Simulation summary

When a neutral As vacancy in Ga2AlN2As (P3m1) (24-atom cell, from the pure elements) is calculated with DFT (PBE) (remark: doubtful: it includes the strain energy of another functional's geometry), the defect formation enthalpy ΔHf is -1.70 eV. When a (11-20)-oriented surface of Mg2AsCl (#160) (8.7 Å film) is calculated with HSE06 hybrid DFT, the ionization energy is 5.71 eV. We ran r2SCAN meta-GGA on the (11-20) surface of In5P3Sb2 (R3m) (6.5 Å film) and found that its surface formation energy is 0.55 J/m^2. When a (001)-oriented surface of GeSi4 (#12) (8.3 Å film, hydrogen-capped) is calculated with DFT-LDA, the electron affinity χ is 3.76 eV.